Simulation summary

amorphous InGaZnO4, In atom (bonded to 5 O; 3.64 Å from the defect) at an O vacancy holding one H (charge +1; as H on metal; the missing O was bonded to 1 In, 1 Ga and 1 Zn; nearest metals Ga at 2.0 Å, In at 2.3 Å, Zn at 2.5 Å, Ga at 2.8 Å and Ga at 3.2 Å) by r2SCAN (remark: not checked against measurements; a learned potential made the glass; without the cell's charged background, about 0.2 eV higher per unit of positive charge; with the core hole its sign may differ) -> In 1s binding energy shift without final-state effects, relative to the In average in the defect-free film 0.17 eV, In 1s binding energy shift without final-state effects, relative to the same atom in the absence of the defect 0.06 eV